Simulation summary

crystal & space group & case & method & remark & E$_{surf}$ [J/m²] \\
\hline
AgCuHgGeTe$_{4}$(112) surface & No. 82 & - & r2SCAN meta-GGA & - & 0.34 \\
Zr$_{5}$CuIn$_{3}$(10-10) surface & No. 189 & - & r2SCAN meta-GGA & - & 1.49 \\
V$_{7}$Ge(321) surface & No. 200 & - & r2SCAN meta-GGA & - & 2.77 \\
GdPtZn$_{2}$(001) surface & No. 63 & - & r2SCAN meta-GGA & - & 1.21 \\
Hf$_{3}$V$_{2}$Ga$_{6}$(010) surface & No. 59 & - & r2SCAN meta-GGA & - & 1.87 \\
ZrW24Mo7 & Fm-3m & (211) surface & r2SCAN meta-GGA & - & 3.53 \\
trigonal platinum dibismuthide(0001) surface & No. 157 & - & r2SCAN+rVV10 & - & 0.37 \\
Mn$_{2}$CuAl$_{3}$(010) surface & No. 65 & - & r2SCAN meta-GGA & - & 1.68 \\
CaZn2F6 & P-31m & (2-1-12) surface & r2SCAN meta-GGA & - & 0.60 \\
Ti2Pd2Pt & Cmcm & (110) surface & r2SCAN+rVV10 & - & 2.16 \\
Zr2Ge & P-62m & (10-10) surface & r2SCAN meta-GGA & - & 1.96 \\
Sr6ZrO8 & Fm-3m & (311) surface & r2SCAN meta-GGA & may be polar & 1.19 \\
YMg$_{10}$Ag$_{2}$(100) surface & No. 69 & - & r2SCAN meta-GGA & - & 0.89 \\
Hf15AuC8N8 & P1 & (10-1) surface & r2SCAN meta-GGA & - & 2.25 \\
Hf$_{5}$Pb$_{3}$B(21-30) surface & No. 193 & - & r2SCAN meta-GGA & - & 1.30 \\
Lu$_{2}$IrGa$_{8}$(113) surface & No. 123 & - & r2SCAN meta-GGA & - & 1.10 \\
Rb$_{2}$LiMoCl$_{6}$(111) surface & No. 225 & - & r2SCAN+U+rVV10 & may be polar & 0.46 \\
Ta$_{8}$Ir(01-12) surface & No. 148 & - & r2SCAN meta-GGA & - & 2.97 \\
zinc blende Sn$_{0.5}$Ge$_{0.5}$(100) surface & - & - & r2SCAN+rVV10 & - & 0.97 \\
Cd$_{2}$In$_{2}$O$_{5}$(10-11) surface & No. 160 & - & r2SCAN meta-GGA & - & 1.13 \\
ordered Hg$_{0.5}$Cd$_{0.5}$O(11-20) surface & No. 166 & - & r2SCAN meta-GGA & - & 0.57 \\
tristrontium tungstate(01-12) surface & No. 148 & - & r2SCAN+rVV10 & - & 1.05 \\
Sc4TeS2 & Cmcm & (131) surface & r2SCAN meta-GGA & - & 0.84 \\
AgAsO3 & R-3 & (2-1-13) surface & r2SCAN meta-GGA & - & 0.55 \\